Simulation summary

With r²SCAN+SOC, we obtain for NaNb6O15F in Amm2 a valence spin splitting of 0.00 meV and a conduction spin splitting of 0.00 meV.

With r²SCAN shifted to the HSE06 gap, we obtain for SrPu2O8 in C2/m a refractive index at long wavelengths of 2.13, an electronic permittivity of 4.54, a refractive index at 589 nm of 2.29, a birefringence at long wavelengths of 0.476, a birefringence at 589 nm of 0.662 and an onset of direct absorption at 1 per μm of 2.73 eV.

Calculations on Zr5FeBi3 in P-62m with r²SCAN yield a field gradient Vzz (Fe) of -0.90 ×10²¹ V/m² and a field gradient's asymmetry (Fe) of 0.00.

Calculations on Ti4CN2 in Cmcm with r²SCAN yield a nearest neighbours (Ti–N) of 2.04 Å and a nearest neighbours (Ti–C) of 2.12 Å.

Calculations on CaGa2Al4 in Cmmm with r²SCAN yield a quadrupole coupling size (Ga) of 5.88 MHz and a highest NQR line (Ga) of 2.98 MHz.

Calculations on CaAlPaO5 in C2/c with r²SCAN yield a distance to the next valence band of 0.00 eV.

With r²SCAN, we obtain for Y2(SeO3)3 in P63/m a distance to the next valence band of 0.00 eV.

With r²SCAN, we obtain for Ti5CuGa4 in P4/mmm (remark: metallic, and in good metals electrons carry most of the heat) a bulk over shear modulus of 1.68, a longitudinal sound speed of 6.02 km/s, a transverse sound speed of 3.47 km/s, a mean sound speed of 3.85 km/s, a Debye temperature of 462 K and a minimum lattice thermal conductivity of 1.2 W/(m K).

With r²SCAN+rVV10 shifted to the HSE06 gap, we obtain for C18H32Cl2N2O4 in P-1 a refractive index at 589 nm (at 34° from c) of 1.56, a refractive index at 589 nm (at 56° from a) of 1.72 and a refractive index at 589 nm (at 29° from b) of 1.99.

Calculations on BaLa2In2S7 in Pbam with r²SCAN yield an elastic constant (C44) of 32.3 GPa, an elastic constant (C55) of 35.3 GPa and an elastic constant (C66) of 25.0 GPa.

With r²SCAN, we obtain for the 99Ru Mössbauer spectrum of Ba2GdRuO6 in Fm-3m an isomer shift against Ru metal (Ru) of 0.09 mm/s, a quadrupole coupling (Ru) of 0.00 mm/s, a field gradient Vzz (Ru) of 0.055 ×10²¹ V/m² and a field gradient's asymmetry (Ru) of 0.00.

With r²SCAN+rVV10, we obtain for Ag2AlGeTe4 in Pmn21 a field gradient Vzz (Ge) of 1.14 ×10²¹ V/m², a field gradient's asymmetry (Ge) of 0.89, a quadrupole coupling size (Ge) of 5.39 MHz and a highest NQR line (Ge) of 0.837 MHz.

Calculations on LiCaN in Pnma with r²SCAN yield a field gradient Vzz (Li) of 0.41 ×10²¹ V/m², a field gradient's asymmetry (Li) of 0.16, a quadrupole coupling size (Li) of 0.396 MHz, a highest NQR line (Li) of 0.199 MHz, a field gradient Vzz (Ca) of -3.27 ×10²¹ V/m² and a field gradient's asymmetry (Ca) of 0.22.

Calculations on Ca7MnN6 in Pbcn with r²SCAN yield a calculated least direct gap of 0.38 eV.

With r²SCAN, we obtain for AuZn3 in Pmmn a states at the Fermi level of 0.21 per eV per atom.

Calculations on NiRhPt in Cm with r²SCAN yield a plasma frequency of 5.27 eV, a rms Fermi velocity of 3.55 ×10⁵ m/s, a resistivity times mean free path of 7.15 ×10⁻¹⁶ Ω m², a lowest plasma frequency of 4.45 eV, a highest plasma frequency of 5.79 eV and a resistivity times mean free path along best axis of 6.19 ×10⁻¹⁶ Ω m².

With r²SCAN+rVV10 shifted to the HSE06 gap, we obtain for BaH2I in Fmmm a refractive index at 589 nm (along a) of 2.01, a refractive index at 589 nm (along b) of 1.98 and a refractive index at 589 nm (along c) of 1.94.

With r²SCAN, we obtain for Sr2Au5Ge3 in Ibam a plasma frequency of 3.17 eV, a rms Fermi velocity of 5.06 ×10⁵ m/s, a resistivity times mean free path of 26.5 ×10⁻¹⁶ Ω m², a lowest plasma frequency of 2.89 eV, a highest plasma frequency of 3.58 eV and a resistivity times mean free path along best axis of 20.4 ×10⁻¹⁶ Ω m².

With r²SCAN+U, we obtain for Tutton salt Cs2Mn(SO4)2·6H2O an elastic constant (C44) of 8.5 GPa, an elastic constant (C55) of 12.5 GPa, an elastic constant (C66) of 5.1 GPa, an elastic constant (C15) of -5.9 GPa, an elastic constant (C25) of 0.3 GPa and an elastic constant (C35) of -4.1 GPa.

With r²SCAN+rVV10 shifted to the HSE06 gap, we obtain for CH6N2O3 in Pbcn a refractive index at 589 nm (along a) of 1.56, a refractive index at 589 nm (along b) of 1.59 and a refractive index at 589 nm (along c) of 1.53.

Calculations on NbRhSn in F-43m with r²SCAN shifted to the HSE06 gap yield a direct absorption at 589 nm of 20 per μm and an efficiency of an ideal solar cell 0.5 μm thick by direct absorption of 25.1 %.

Calculations on RaSr2S3 in P-3m1 with r²SCAN+rVV10 yield a field gradient Vzz (Ra) of -15.9 ×10²¹ V/m², a field gradient's asymmetry (Ra) of 0.00, a field gradient Vzz (Sr) of 1.10 ×10²¹ V/m², a field gradient's asymmetry (Sr) of 0.00, a quadrupole coupling size (Sr) of 8.08 MHz and a highest NQR line (Sr) of 1.35 MHz.

Calculations on GdTbAg2S4 in Cmm2 with r²SCAN (remark: 4f levels left out) yield an energy above hull of 0.0 meV/atom, a density of 6.16 g/cm³ and a net moment without the 4f moments of Tb of 0.00 μB per formula unit.

With r²SCAN, we obtain for KMgNiIO6 in P312 a calculated least direct gap of 2.43 eV and a calculated band gap with spin-orbit coupling of 2.42 eV.

With r²SCAN, we obtain for NaZnHf2F11 in C2/m a distance to the next valence band of 0.11 eV.

Calculations on RbIBrF in R3m with r²SCAN+rVV10 yield a mean electron effective mass of 0.70 electron masses.

With r²SCAN, we obtain for La2CrVS6 in P21/c a volume of 21 Å³ per atom.

Calculations on Na2Ni2NpTe4 in C2/m with r²SCAN+rVV10 yield a resistivity times mean free path along worst axis of 171 ×10⁻¹⁶ Ω m² and a spin polarisation of current of 34 %.

Calculations on Ce6Mg23Ge in Fm-3m with r²SCAN yield a bulk modulus of 39 GPa.

Calculations on SiTeI in C2/m with r²SCAN+rVV10 yield an electrons per atom (filled shells, Si 3p) of 2.5, an electrons per atom (filled shells, Te 5s) of 1.8, a band centre from the valence band top (filled shells, Te 5s) of -10.81 eV, an electrons per atom (filled shells, Te 5p) of 4.2, a band centre from the valence band top (filled shells, Te 5p) of -2.27 eV and an electrons per atom (filled shells, I 5p) of 5.1.

With r²SCAN, we obtain for EuPdIn2 in Cmcm an elastic constant (C44) of 28.6 GPa, an elastic constant (C55) of 53.0 GPa and an elastic constant (C66) of 21.5 GPa.

With r²SCAN, we obtain for La2Pt4Ge3P in Pm a states at the Fermi level per eV per atom of its element (La 5d) of 0.65, a states at the Fermi level per eV per atom of its element (La 4f) of 0.12, a states at the Fermi level per eV per atom of its element (Pt 5d) of 0.33, a states at the Fermi level per eV per atom of its element (Ge 4s) of 0.086, a states at the Fermi level per eV per atom of its element (Ge 4p) of 0.36 and a states at the Fermi level per eV per atom of its element (P 3p) of 0.38.